Simulation summary

Compound  Case  Functional  Remark  log10 θ$_{mol}$,eq (fractional, non-reactive) at 250 °C
methylated amorphous SiO$_{2}$ with 2.8 Si-CH$_{3}$/nm² and 1.4 OH/nm² (model of SiOCH)  Ge2H6 adsorbed, 1.45 nm² supercell, gas pressure 10 Pa  transition-state theory on HSE06-D3(BJ)//r2SCAN+rVV10  not checked against measurements; one patch of a glass that a learned potential made; the slab may have a lower form  -6.8